DFT results

Q: What does r²SCAN give for LaThPa8 intermetallic in P4/nmm, #129 (remark: the magnetic order is undecided)?
A: The net magnetization is 0.0 Bohr magnetons per atom.

Task: estimate the GGA-PBE result for A15 Mo3Al.
Answer: net magnetization 0.0 Bohr magnetons per atom

Task: estimate the r²SCAN result for RhCuSn intermetallic in P6_3/mmc, #194.
Answer: net magnetization 0.0 Bohr magnetons per atom

Task: estimate the r2SCAN+rVV10 result for Ba3SiO in Pnma.
Answer: net magnetization 0.0 Bohr magnetons per atom

Q: What does r²SCAN give for the iron ruthenium iridium phosphide FeRuIrP2 in P3m1, #156?
A: The net magnetization is 0.0 Bohr magnetons per atom.

Task: estimate the r2SCAN+rVV10 result for TiVRe2 intermetallic in Fm-3m, #225.
Answer: net magnetization 0.0 Bohr magnetons per atom

Q: What does r²SCAN give for HfNF in Fmmm?
A: The net magnetization is 0.0 Bohr magnetons per atom.

Q: What does GGA-PBEsol give for Rh2Cu intermetallic in Pmmn, #59?
A: The net magnetization is 0.0 Bohr magnetons per atom.

Q: What does r²SCAN give for the yttrium nickel silicide YNi2Si2 in I4/mmm, #139?
A: The net magnetization is 0.0 Bohr magnetons per atom.

Q: What does BEEF-vdW give for DyGa3 intermetallic in Pm-3m, #221 (remark: 4f moments left out)?
A: The net magnetization is 0.0 Bohr magnetons per atom.

Q: What does r²SCAN give for the lithium barium lutetium silicide LiBa2LuSi2 in P-4m2, #115?
A: The net magnetization is 0.0 Bohr magnetons per atom.

Task: estimate the r²SCAN result for NbWO5Br in P2_1, #4.
Answer: net magnetization 0.0 Bohr magnetons per atom

Q: What does r²SCAN give for Co2ZrPb in Fm-3m?
A: The net magnetization is 0.5 Bohr magnetons per atom.

Q: What does r²SCAN give for TmB2C2 in P4/mbm, #127 (remark: 4f moments left out)?
A: The net magnetization is 0.0 Bohr magnetons per atom.

Q: What does r2SCAN+rVV10 give for the holmium indium chloride HoInCl6 in R-3, #148 (remark: 4f moments left out)?
A: The net magnetization is 0.0 Bohr magnetons per atom.

Task: estimate the r²SCAN result for TiNb5B6S6 in P31m, #157.
Answer: net magnetization 0.0 Bohr magnetons per atom

Task: estimate the r²SCAN result for Ba3AlSnF5 in R-3m.
Answer: net magnetization 0.0 Bohr magnetons per atom

Q: What does r2SCAN+rVV10 give for half-Heusler ZrRhBi?
A: The net magnetization is 0.0 Bohr magnetons per atom.

Q: What does r2SCAN+rVV10 give for the potassium silver thorium chloride KAgThCl6 in P-3, #147?
A: The net magnetization is 0.0 Bohr magnetons per atom.

Task: estimate the r²SCAN result for KNaCd2F6 in Pmc21.
Answer: net magnetization 0.0 Bohr magnetons per atom

Q: What does r²SCAN give for the rhenium aluminum silicide ReAlSi in Pnma, #62?
A: The net magnetization is 0.0 Bohr magnetons per atom.

Q: What does r²SCAN give for ScFe4Al8 intermetallic in I4/mmm, #139?
A: The net magnetization is 0.5 Bohr magnetons per atom.

Task: estimate the GGA-PBEsol result for the lanthanum gold germanide La3Au4Ge4 in Immm, #71.
Answer: net magnetization 0.0 Bohr magnetons per atom

Task: estimate the r2SCAN+rVV10 result for indium antimonate in P2/c, #13.
Answer: net magnetization 0.0 Bohr magnetons per atom